Computed values

We ran r2SCAN+rVV10 on a-Ge$_{32}$Te$_{18}$Se$_{12}$S$_{38}$ (remark: a learned potential made the glass) and found that its harmonic specific heat at 100 K is 0.221 J/(g K), its harmonic specific heat at 150 K is 0.275 J/(g K), its harmonic specific heat at 200 K is 0.306 J/(g K), its harmonic specific heat at 250 K is 0.325 J/(g K), its harmonic specific heat at room temperature is 0.337 J/(g K) and its harmonic specific heat at 400 K is 0.349 J/(g K).

We ran r2SCAN+rVV10 on amorphous In82Zn12W6 oxide (remark: a learned potential made the glass) and found that its harmonic specific heat at 100 K is 0.169 J/(g K), its harmonic specific heat at 150 K is 0.241 J/(g K), its harmonic specific heat at 200 K is 0.296 J/(g K), its harmonic specific heat at 250 K is 0.335 J/(g K), its harmonic specific heat at room temperature is 0.363 J/(g K) and its harmonic specific heat at 400 K is 0.398 J/(g K).

We ran r2SCAN+rVV10 on amorphous 74HfO$_2$·26GeO$_2$ (remark: a learned potential made the glass) and found that its harmonic specific heat at 500 K is 0.361 J/(g K) and its harmonic specific heat at 600 K is 0.375 J/(g K).

We ran r2SCAN+rVV10 on amorphous 85HfO$_2$·15BaO (remark: a learned potential made the glass) and found that its harmonic specific heat at 100 K is 0.124 J/(g K), its harmonic specific heat at 150 K is 0.177 J/(g K), its harmonic specific heat at 200 K is 0.219 J/(g K), its harmonic specific heat at 250 K is 0.250 J/(g K), its harmonic specific heat at room temperature is 0.273 J/(g K) and its harmonic specific heat at 400 K is 0.301 J/(g K).

We ran r2SCAN+rVV10 on amorphous Ga50Sn23Zn18Zr9 oxide (remark: a learned potential made the glass) and found that its harmonic specific heat at 100 K is 0.190 J/(g K), its harmonic specific heat at 150 K is 0.284 J/(g K), its harmonic specific heat at 200 K is 0.356 J/(g K), its harmonic specific heat at 250 K is 0.411 J/(g K), its harmonic specific heat at room temperature is 0.451 J/(g K) and its harmonic specific heat at 400 K is 0.503 J/(g K).

We ran r2SCAN+rVV10 on amorphous 66ZnO·30.9GeO$_2$·3.1In$_2$O$_3$ (remark: a learned potential made the glass) and found that its harmonic specific heat at 500 K is 0.566 J/(g K) and its harmonic specific heat at 600 K is 0.584 J/(g K).

We ran r2SCAN+rVV10 on amorphous 71.7SiO$_2$·19.6ZnO·8.7Al$_2$O$_3$ (remark: a learned potential made the glass) and found that its harmonic specific heat at 500 K is 0.880 J/(g K) and its harmonic specific heat at 600 K is 0.933 J/(g K).

We ran r2SCAN+rVV10 on a-Al$_{0.95}$La$_{0.05}$O$_{0.6}$N$_{0.6}$ (remark: a learned potential made the glass) and found that its harmonic specific heat at 500 K is 0.906 J/(g K) and its harmonic specific heat at 600 K is 0.955 J/(g K).

We ran r2SCAN+rVV10 on amorphous Hf56Al35Si9 oxide (remark: a learned potential made the glass) and found that its harmonic specific heat at 500 K is 0.431 J/(g K) and its harmonic specific heat at 600 K is 0.449 J/(g K).

We ran r2SCAN+rVV10 on a-Al$_{0.5}$Si$_{0.5}$O$_{0.912}$N$_{0.559}$ (remark: a learned potential made the glass) and found that its harmonic specific heat at 100 K is 0.210 J/(g K), its harmonic specific heat at 150 K is 0.372 J/(g K), its harmonic specific heat at 200 K is 0.517 J/(g K), its harmonic specific heat at 250 K is 0.640 J/(g K), its harmonic specific heat at room temperature is 0.741 J/(g K) and its harmonic specific heat at 400 K is 0.889 J/(g K).

When amorphous 96.9SiO$_2$·3.1La$_2$O$_3$ is calculated with r2SCAN+rVV10 (remark: a learned potential made the glass; the cells have voids), the harmonic specific heat at 100 K is 0.247 J/(g K), the harmonic specific heat at 150 K is 0.382 J/(g K), the harmonic specific heat at 200 K is 0.495 J/(g K), the harmonic specific heat at 250 K is 0.591 J/(g K), the harmonic specific heat at room temperature is 0.672 J/(g K) and the harmonic specific heat at 400 K is 0.796 J/(g K).

When a-Si$_{0.76}$Al$_{0.24}$O$_{0.629}$N$_{0.834}$ is calculated with r2SCAN+rVV10 (remark: a learned potential made the glass), the harmonic specific heat at 500 K is 0.971 J/(g K) and the harmonic specific heat at 600 K is 1.04 J/(g K).